* periclase (MgO), Li_Mg-H_i complex, charge -1, spin 1/2, about C3v symmetry, nucleus: Mg with 1 H at 1.97 Å and 6 O at 2.10 to 2.14 Å, 1.97 Å from the atom with the most spin, mean of 3 alike: HSE06 (remark: this charge is never the stable one; the isotropic part lacks core polarization) ²⁵Mg isotropic hyperfine coupling constant 2.83 MHz, b(²⁵Mg) = (A∥ − a)/2 -0.59 MHz